DFT results

- ZnScAsSe (space group R3m, no. 160): HSE06 energy of formation -0.96 eV/atom
- LaAgCdAs2 (space group P3m1): PBEsol energy of formation -0.69 eV/atom
- MgPd3Ni2 (space group P-3m1, no. 164): PET-OMat-S (machine-learned potential) energy of formation -0.21 eV/atom
- Hg2MgTe3 (space group Imm2): mBEEF energy of formation -0.51 eV/atom